Simulation summary

crystal, space group, system, functional, remark, mean density of states in a window of roughly ±0.2 eV centred on E_F [states/eV per atom]
YNiAl2, Cmmm, -, HSE06, -, 0.472
Y3Ru2In, P4/mmm, -, r2SCAN, -, 0.490
BaGa2Ge2, I4/mmm, "(100) surface, 13.4 Å film", HSE12s, doubtful, 0.389
Sn4S5(001), I4/m, film 5.5 angstroms in thickness, LDA, -, 0.410